Simulation summary

With r2SCAN meta-GGA, we obtain for a nitrogen dangling bond with three Ga neighbours plus an added F atom, near the interface of Si3N4 grown on the polar faces of GaN (in the GaN, 1.1 Å away from interface 2 with Si3N4, nitrogen face (000-1)) (remark: one site in one model; the site was built around H, so may be tight; a lower structure may be missing; not checked against measurements) an E_bind(F) referenced to F interstitial 4.9 Å deep in GaN, EF at valence-band maximum of GaN, positive for binding of 2.06 eV.